Simulation summary

(110)-oriented Na6MgCl8 Suzuki phase surface by r²SCAN => surface energy γ 0.32 J m-2
Sc4SiTe3 [P2/c], (10-1) surface by r²SCAN => surface energy γ 0.53 J m-2